compound  system  theory  remark  result
a-InGaZnO₄ cooled at a rate of 3 × 10¹² K/s  random O atom, defectless  r2SCAN with a full core hole  such values missed their lab check; a learned potential made the glass  photon energy at which the O K-edge absorption cross-section rises to 0.25 Mb (mean of 64 sites, 1 eV broadening, calibrated on the experimental ZnO peak) 532.19 eV; lowest site-resolved O K-edge NEXAFS onset (64 sites, threshold of 0.25 Mb, spectra broadened by 1 eV and calibrated to the experimental peak of ZnO) 530.99 eV; maximum O K-edge absorption onset over 64 sites (cross-section threshold 0.25 Mb, 1 eV broadening, calibrated to the measured ZnO peak) 533.50 eV; 1σ spread in the O K-edge onset energy across 64 sites 0.51 eV; mean E_onset at the O K edge (8 sites bonded to 2 Ga + 1 Zn, threshold 0.25 Mb, broadening 1 eV, calibrated to expt. ZnO peak) 532.65 eV
Mn6/Ta(110)  most stable structure located, not reacted with the substrate  DFT (PBEsol)  the same calculation in r2SCAN+rVV10 missed its lab check; its magnetic state differs between methods  per-atom dissociation energy of the supported cluster into isolated adatoms 0.29 eV; binding energy of one atom to the rest of the adsorbed cluster, relative to an isolated adatom (positive if bound) 0.55 eV; cohesive energy per atom of the adsorbed cluster, including its bonding to the surface, vs. free atoms (positive = bound) 4.10 eV; E_frag (4 + 2 atoms, fragments adsorbed) 0.79 eV; E_frag (3 + 3 atoms, fragments adsorbed) 0.73 eV